First-principles data

At the r²SCAN level, La4Zn5P (Cmcm) (remark: the magnetic order is undecided) shows a maximum local magnetic moment of 0.22 Bohr magnetons, a net magnetization of 0.09 T and a magnitude of the spin polarisation P at the Fermi energy of 17 %. At the r²SCAN level, Pd3InSi4 (P-1) shows a crystallographic density Dx of 6.61 g/cm3, an energy relative to competing phases of 71 meV atom⁻¹, an E_coh per atom of 4.52 eV/atom and a DOS(EF) of 0.23 per eV per atom. According to r²SCAN+rVV10, ScPdTe₃ (P6̄m2) (non-spin-polarized) has a crystallographic density Dx of 6.59 g/cm3, an E_coh per atom of 4.07 eV/atom and a DOS(EF) of 0.453 per eV per atom. At the SCAN level, Mg₂BaSb₂ (P3̄m1) shows a crystallographic density Dx of 4.41 g/cm3. Experiment gives it a density of 4.47 g/cm³ (Al2CaSi2 type, X-ray density). At the r²SCAN level, ordered Sn₀.₇₅Si₀.₂₅ (P222₁) shows an average volume per atom of 31.1 Å^3/atom. According to r²SCAN, Ag₃Ge₂ (Imma) has an E_f of 0.02 eV/atom. According to r²SCAN, the (001) facet of SnNa₄Te₄ (P4̄2₁c) has a surface energy per unit area of 0.27 J/m². According to r²SCAN, Nb₈LaO₁₄ (Pbam) has an E_f of -2.78 eV/atom. At the r²SCAN level, Ti₅NdSb (R3m) (remark: 4f moments left out) shows a maximum local magnetic moment of 1.24 Bohr magnetons, a net magnetization of 0.00 T, a magnitude of the spin polarisation P at the Fermi energy of 0.00 % and an energetic preference for ferromagnetism over the lowest-lying alternative ordering of -7 meV per magnetic atom. According to r²SCAN, HfCu₂O₃ (C2/m) has an E_f of -2.00 eV/atom. According to r²SCAN, Y4RuPt6Ge6 (Im-3m) has a shear modulus μ of 72 GPa and a Young's modulus of 186 GPa. At the r²SCAN level, anatase TiO₂ shows a crystallographic density Dx of 3.88 g/cm3, an energy relative to competing phases of -151 meV atom⁻¹ and an E_coh per atom of 6.78 eV/atom. In the lab, TiO2 (I41/amd) shows a density of 3.84 g/cm³ (anatase, specific gravity) and a cohesive energy of 6.5625 eV per atom (anatase, 0 K). At the r²SCAN level, CrAlSc₃N₅ (P2/c) shows a calculated Eg^dir of 1.28 eV. At the r²SCAN level, the (011̄3) facet of Ga₂Fe₆Nb₃Zr (P3m1) shows a surface energy per unit area of 2.43 J/m². According to r²SCAN+rVV10, YYbI₅ (C2/m) has a crystallographic density Dx of 5.20 g/cm3, an energy relative to competing phases of 3 meV atom⁻¹ and an E_coh per atom of 3.65 eV/atom. At the r²SCAN level, HfZr4C4 (P2/c) shows an E_f of -0.97 eV/atom.